Computed values

Task: estimate the RPBE+U result for CaCl5Cr (C2/c, #15) (FM ordering).
Answer: largest spin moment on one atom 3.032 μB

Q: What does TPSS give for a 2D sheet of NiCl2 (nickelous chloride)?
A: The largest spin moment on one atom is 1.500 μB.

Q: What does PBE+U give for Cu3Co3WO8 (R-3m)?
A: The largest spin moment on one atom is 2.670 μB.

Q: What does DFT-PBE give for BiCo5Y12 (Immm, #71)?
A: The largest spin moment on one atom is 0.180 μB.